Computed values

Calculations on a vacancy of C next to a vacancy of Si in 4H-SiC (P63mc) (4H polytype, charge -1, spin 1/2, on the quasi-cubic site of C and the quasi-cubic site of Si, about Cs symmetry, nucleus: C with 3 Si at 1.82 to 1.84 Å, with the most spin) with HSE06 hybrid DFT yield an isotropic ¹³C hyperfine coupling a of 117 MHz, an axial ¹³C hyperfine coupling b (A∥ = a + 2b) of 54.7 MHz, a net spin on the atom (in its Voronoi cell) of 0.631 electrons, a net s spin on the atom (in its PAW sphere) of 0.027 electrons and a net p spin on the atom (in its PAW sphere) of 0.312 electrons.